low-density a-InGaZnO4 (ρ = 5.24 g/cm³), Zn atom (bonded to 4 O; 3.84 Å from the defect) at an O vacancy (charge +2; the missing O was bonded to 2 In and 1 Ga; nearest metals In at 2.4 Å, Ga at 2.5 Å, In at 2.6 Å, Ga at 3.2 Å and In at 3.4 Å); r2SCAN (remark: such values missed their lab check; a learned potential made the glass); C_Q (e²qQ/h) of ⁶⁷Zn: 24.4 MHz; asymmetry parameter of the nuclear quadrupole interaction: 0.48